First-principles data

Calculations on CdMg3O4 (#12) with GGA-PBEsol yield a ⟨d⟩ from the Cd site to its 6 NNs of 2.290 Å.

With r²SCAN, we obtain for Cd8Se7Te (#12) a ⟨d⟩ from the Cd site to its 6 NNs of 2.875 Å.

With GGA-PBE, we obtain for CdGe2SiS5 (#8) a ⟨d⟩ from the Cd site to its 6 NNs of 2.721 Å.

With GGA-PBEsol, we obtain for Cd5S2Se3 (C2/m) a ⟨d⟩ from the Cd site to its 6 NNs of 2.775 Å.